First-principles data

1. monoclinic HfO2, S–N complex (S_O–N_O), charge -1, on the O site with 3 Hf at 2.04 to 2.14 Å and the O site with 4 Hf at 2.14 to 2.25 Å, atom: Hf with 5 O at 2.10 to 2.22 Å, 1 N at 2.12 Å and 1 S at 2.38 Å, 2.1 Å from the defect: r²SCAN ΔSCF (remark: such values missed their lab check, which had only other elements; the frozen core may make Hf's shifts 10 to 20% too large) ΔEB(Hf 4f) relative to the perfect crystal -0.82 eV, Hf 4f BE shift due to initial-state effects, relative to the perfect lattice -0.57 eV, screening contribution to the Hf 4f binding-energy shift with respect to the pristine crystal -0.25 eV